First-principles data

Crystal & Space group & Theory & Result \\
\hline
Ca₃Au & No. 62 & r2SCAN & stiffness coefficient c11 50.4 GPa; stiffness coefficient c12 23.9 GPa; stiffness coefficient c13 24.1 GPa; stiffness coefficient c22 33.4 GPa; stiffness coefficient c23 15.1 GPa; stiffness coefficient c33 44.4 GPa \\
TiRhPtZn & I-4m2 & r2SCAN & Fermi-level DOS projected onto Ti 3d orbitals (per eV per Ti atom) 0.60; Fermi-level DOS projected onto Rh 4d orbitals (per eV per Rh atom) 0.22; Fermi-level DOS projected onto Pt 5d orbitals (per eV per Pt atom) 0.12; Fermi-level DOS projected onto Zn 3d orbitals (per eV per Zn atom) 0.008 \\
Sr₂Ni₂Sn₂N & No. 12 & r2SCAN & width of the energy range where the principal components of Re ε differ in sign 0.10 eV; average interband ε₂ between 800 and 2500 nm 24 \\
Ta₃Ir₄Ga & No. 47 & r2SCAN & absorption cross section per unit volume of a small sphere in water from 400 to 700 nm 10 μm²/μm³; absorption cross section per unit volume of a small sphere in water from 700 to 1350 nm 6.6 μm²/μm³ \\
MgSc₂TaN₄ & No. 10 & r2SCAN & plasma energy ħω_p 4.77 eV; root mean square (RMS) electron velocity on the Fermi surface 7.87 ×10⁵ m/s; ρ·λ 17.5 ×10⁻¹⁶ Ω m²; smallest principal plasma frequency 4.28 eV; plasma frequency along the direction where it is highest 5.45 eV; resistivity scaling figure of merit ρλ for the best axis 13.9 ×10⁻¹⁶ Ω m² \\
Y₃CrAl₃Si₂ & No. 189 & r2SCAN & Fermi-level density of states 0.27 per eV per atom \\
CuAuAl & No. 107 & r2SCAN & Fermi-level density of states 0.25 per eV per atom \\
MgTiNb & P4/nmm & r2SCAN & volume per atom 19 A^3/atom \\